formula	space group	method	remark	highest Γ-point phonon frequency [cm⁻¹]
BaSrO₂	No. 166	PET-MAD-S 1.6 (machine-learned potential)	without LO-TO splitting	417